We ran r2SCAN meta-GGA on LiSiBO4 (space group #82) and found that its high-frequency relative permittivity is 2.61, its vibrational part of the static dielectric constant is 3.31, its refractive index is 1.62, its birefringence is 0.010, its below-gap reflectance is 0.055 and its electronic polarizability is 5.49 Å³ per formula unit.
When YIn(BO3)2 (space group #148) (at a temperature of 600 K) is calculated with r2SCAN meta-GGA, the κ_lat is 5.1 W/(m·K), the κL (isotopically pure) is 5.2 W/(m·K), the polycrystalline lattice thermal conductivity (100 nm grain size) is 4.0 W/(m·K), the lattice thermal diffusivity αL is 1.6 mm²/s, the volumetric specific heat at constant volume is 3.16 MJ/(m³ K) and the anharmonic linewidth/frequency (heat-capacity-weighted, %) is 3.1.
We ran r2SCAN meta-GGA on La3AgSiS7 (space group P63) (remark: signs depend on the cell's orientation) and found that its piezoelectric coefficient d14 is -3.5 pC/N, its piezoelectric coefficient d15 is -6.6 pC/N, its piezoelectric coefficient d31 is -4.7 pC/N and its piezoelectric coefficient d33 is 7.2 pC/N.
When CaLaNS (space group #160) is calculated with r2SCAN meta-GGA, the vibrational free energy at 50 K is 40 meV/atom, the vibrational free energy at 100 K is 37 meV/atom, the vibrational free energy at 200 K is 22 meV/atom, the vibrational free energy at 298 K is -2 meV/atom, the vibrational free energy at 600 K is -119 meV/atom and the vibrational free energy at 1000 K is -333 meV/atom.
We ran r2SCAN meta-GGA on monoclinic BaCO3 (space group P21/m) and found that its average Ba vibrational frequency ωav is 101 cm^-1, its average C vibrational frequency ωav is 996 cm^-1 and its average O vibrational frequency ωav is 470 cm^-1.
When SrBi3CuS6 (space group #26) is calculated with r2SCAN meta-GGA, the C11 is 104 GPa, the C12 is 31.2 GPa, the C13 is 23.8 GPa, the C22 is 68.3 GPa, the C23 is 27.5 GPa and the C33 is 48.8 GPa.
We ran r²SCAN+rVV10 on Ga2AlAsTe3 (space group #8) (at a temperature of 600 K) and found that its percentage ratio of third-order to harmonic forces under classical thermal sampling is 25, its percentage of the inverse lifetime of heat-carrying phonons due to four-phonon collisions is 20 and its percentage contribution of tunneling to thermal conductivity is 2.
When MnGa2WO8 (space group #65) is calculated with r²SCAN+U and HSE06, the high-frequency relative permittivity is 5.43, the vibrational part of the static dielectric constant is 44.3, the refractive index is 2.33, the birefringence is 0.485, the below-gap reflectance is 0.159 and the electronic polarizability is 17.4 Å³ per formula unit.
We ran HSE06 + SOC on p-type conduction in silver aluminum telluride (space group #122) and found that its thermopower S with 1e+18 carriers/cm³ at 600 K is 551 uV/K, its thermopower S with 1e+19 carriers/cm³ at 600 K is 358 uV/K, its thermopower S with 1e+20 carriers/cm³ at 600 K is 191 uV/K and its thermopower S with 1e+21 carriers/cm³ at 600 K is 75 uV/K.
When La2AgGaS5 (space group Cmc21) (at 300 K) is calculated with r2SCAN meta-GGA, the phonon frequency below which 50% of the heat is carried is 34 cm^-1 and the phonon frequency below which 90% of the heat is carried is 139 cm^-1.
We ran r2SCAN meta-GGA on lead dioxide (space group #12) (at a temperature of 600 K) and found that its phonon frequency below which 50% of the heat is carried is 50 cm^-1 and its phonon frequency below which 90% of the heat is carried is 170 cm^-1.
When ZnBe2S3 (space group #43) is calculated with r2SCAN meta-GGA, the highest infrared-active longitudinal optical mode frequency is 622 cm^-1.
When NaO3 (space group Imm2) is calculated with HSE06 hybrid DFT, the high-frequency relative permittivity is 2.32, the refractive index is 1.52, the birefringence is 0.416, the below-gap reflectance is 0.043 and the electronic polarizability is 3.77 Å³ per formula unit.
We ran r²SCAN + SOC on conduction electrons in Cu2ScGaO4 (space group #164) and found that its thermopower S with 1e+18 carriers/cm³ at room temperature is -405 uV/K, its thermopower S with 1e+19 carriers/cm³ at room temperature is -215 uV/K and its thermopower S with 1e+20 carriers/cm³ at room temperature is -71 uV/K.
When lanthanum formate (space group #160) is calculated with r2SCAN meta-GGA, the single-axis rms displacement u_rms (La, 298 K) is 0.081 Å, the single-axis rms displacement u_rms (H, 298 K) is 0.222 Å, the single-axis rms displacement u_rms (C, 298 K) is 0.118 Å and the single-axis rms displacement u_rms (O, 298 K) is 0.127 Å.
When La2Si2O7 (space group P21/c) is calculated with r2SCAN meta-GGA, the static dielectric constant ε0 is 11.